DFT results

## MoN (space group Pnma), Fe(i) migration, b < c < a
DFT (r2SCAN) results
Bader charge of Fe (at the transition state): 0.53 e
magnetic moment of Fe (at the transition state): 1.21 μB
relaxation volume (at the transition state): 17.5 Å³
shortest Fe-N distance (at the transition state): 1.82 Å
shortest Fe-Mo distance (at the transition state): 1.97 Å